First-principles data

formula  symmetry  theory  wavelength at the reflectance minimum [nm]  reflectance at the local minimum of the reflection spectrum [%]
monoclinic PtSc4Se2S  P2/m  DFT (r2SCAN)  410  21
hexagonal Sc2As  P-62m  DFT (r2SCAN)  490  32
CaCdSn  P-62m  DFT (r2SCAN)  420  55
cubic YbCu4In  F-43m  DFT (r2SCAN)  700  52
rhombohedral Ca2RuZn3  R-3m  DFT (r2SCAN)  620  57
hexagonal Y3PtZn3Si2  P-62m  DFT (r2SCAN)  480  44
tetragonal Sc2Al2Ge2C  I4/mmm  DFT (r2SCAN)  440  47
tetragonal Ag4SeF3  I4/mmm  DFT (r2SCAN)  550  11